Calculated properties

| formula | symmetry | case | method | remark | result |
|---|---|---|---|---|---|
| HfZrV2Si4 | Pmm2 | - | SevenNet-l3i5 (machine-learned potential) | doubtful: it relaxed to a cell whose proportions differ from the given one's by over 8% | cell volume per atom 15.7 Å^3/atom |
| BaSrCd10 | P6/mmm | - | PET-OMAD-S (machine-learned potential) | - | heat of formation -0.25 eV/atom |
| CSiO4 | P-3m1 | - | DFT (r2SCAN) | - | mass density 2.110 g/cm3; mean nearest-neighbour distance 1.453 Å; cell length a 4.859 Å; c-axis length 8.013 Å; mean C-site bond distance (CN = 4) 1.433 Å |
| H2ZnO2 | - | free-standing 2D crystal, +0.5% in-plane biaxial strain | PET-OMat-S (machine-learned potential) | - | energy relative to the unstrained structure 0.229 meV/atom; mean in-plane stress (σxx + σyy)/2 (negative in compression) 0.407 N/m |